Simulation summary

[HSE06+D3] wurtzite CdTe [P63mc]: bulk modulus in HSE06 = 46 GPa, shear modulus in HSE06 = 13 GPa, Young's modulus in HSE06 = 37 GPa, mean sound speed = 1.693 km/s, shear modulus of the softest plane and direction = 11.2 GPa [experiment: CdTe (F-43m): shear modulus = 14.2 GPa, Young's modulus = 38.4 GPa; CdTe (zincblende, F-43m): bulk modulus = 42 GPa]